Calculated properties

amorphous gallium-zinc oxide (5:1 Ga:Zn), Ga atom (neighbours O at 1.86, 1.92, 1.92, 2.04 and 2.13 Å; nearest metal Ga at 3.01 Å; 4.83 Å from the defect) at an O vacancy holding two H (charge +1; as H2; the missing O was bonded to 3 Ga; nearest metals Ga at 1.7 Å, Ga at 2.6 Å, Ga at 2.8 Å, Ga at 2.9 Å and Ga at 3.4 Å) by HSE06 on r2SCAN geometries (remark: not checked against measurements; a learned potential made the glass; this method's Ga and In couplings were 30 to 70% too small in two measured radicals; the isotropic part lacks core polarization; this form is never the stable one in HSE06) -> ⁶⁹Ga isotropic HFC constant 60.2 MHz, ⁶⁹Ga hyperfine tensor principal component with the smallest absolute value 58.2 MHz, intermediate-magnitude principal value of the ⁶⁹Ga hyperfine tensor 58.4 MHz, largest-magnitude principal component of the gallium-69 hyperfine interaction 64.1 MHz
amorphous Ga2O3, Ga atom (neighbours O at 1.85, 1.85, 1.92, 1.93 and 2.14 Å; nearest metal Ga at 2.93 Å; 4.98 Å from the defect) at an O vacancy holding one H (charge 0; as H on metal; the missing O was bonded to 3 Ga; nearest metals Ga at 1.7 Å, Ga at 1.8 Å, Ga at 1.9 Å, Ga at 3.3 Å and Ga at 3.3 Å) by HSE06 on r2SCAN geometries (remark: not checked against measurements; a learned potential made the glass; this method's Ga and In couplings were 30 to 70% too small in two measured radicals; the isotropic part lacks core polarization; this form is never the stable one in HSE06) -> ⁶⁹Ga isotropic HFC constant 56.4 MHz, ⁶⁹Ga hyperfine tensor principal component with the smallest absolute value 54.6 MHz, intermediate-magnitude principal value of the ⁶⁹Ga hyperfine tensor 54.8 MHz, largest-magnitude principal component of the gallium-69 hyperfine interaction 59.8 MHz
non-crystalline InGaZnO4 formed by cooling at 3 kelvin per picosecond, Ga atom (neighbours O at 1.81, 1.82, 1.83 and 1.87 Å; nearest metal In at 2.97 Å; 3.51 Å from the defect) at interstitial H (charge 0; as H on metal; nearest metals Zn at 1.7 Å, Ga at 2.1 Å, Zn at 2.8 Å, Ga at 3.2 Å and In at 3.4 Å) by HSE06 on r2SCAN geometries (remark: a learned potential made the glass; this method's Ga and In couplings were 30 to 70% too small in two measured radicals; the isotropic part lacks core polarization; this form is never the stable one in HSE06) -> ⁶⁹Ga isotropic HFC constant -13.6 MHz, ⁶⁹Ga hyperfine tensor principal component with the smallest absolute value -9.3 MHz, intermediate-magnitude principal value of the ⁶⁹Ga hyperfine tensor -15.5 MHz, largest-magnitude principal component of the gallium-69 hyperfine interaction -16.0 MHz
amorphous indium-gallium oxide (1:5 In:Ga), Ga atom (neighbours O at 1.83, 1.83, 1.88 and 1.98 Å; nearest metal Ga at 2.81 Å; 2.06 Å from the defect) at an O vacancy (charge +1; the missing O was bonded to 1 In and 2 Ga; nearest metals Ga at 2.1 Å, In at 2.1 Å, Ga at 2.6 Å, Ga at 2.9 Å and Ga at 3.4 Å) by r2SCAN meta-GGA (remark: not checked against measurements; a learned potential made the glass; it may ionize in a larger cell; this method's Ga and In couplings were 30 to 70% too small in two measured radicals; the isotropic part lacks core polarization; this form is never the stable one in HSE06) -> ⁶⁹Ga isotropic HFC constant 405 MHz, ⁶⁹Ga hyperfine tensor principal component with the smallest absolute value 393 MHz, intermediate-magnitude principal value of the ⁶⁹Ga hyperfine tensor 395 MHz, largest-magnitude principal component of the gallium-69 hyperfine interaction 426 MHz